Within DFT-r2SCAN, FeRh6Ga5 (space group Cmmm, no. 65) is found to have a bulk resistivity times mean free path along the axis where the product is largest of 42.3 ×10⁻¹⁶ Ω m².
Within r2SCAN+rVV10, Rb4CePa3S12 (space group Im-3m, no. 229) is found to have a computed band gap in the presence of spin-orbit coupling of 0.00 eV.
LaYBiO2 (space group I4mm) was studied in DFT-r2SCAN, where its imaginary part of the interband dielectric function at 0.5 eV equals 2.7, its imaginary part of the interband dielectric function at 0.75 eV equals 0.69, its imaginary part of the interband dielectric function at 1 eV equals 0.26, its imaginary part of the interband dielectric function at 1.25 eV equals 0.12, its imaginary part of the interband dielectric function at 1.5 eV equals 0.28 and its imaginary part of the interband dielectric function at 2 eV equals 0.26.
RbKThBr6 (space group P-31c, no. 163) was studied in r2SCAN+rVV10, where its NN Th–Br separation equals 2.84 Å, its NN K–Br separation equals 3.26 Å and its NN Rb–Br separation equals 3.39 Å.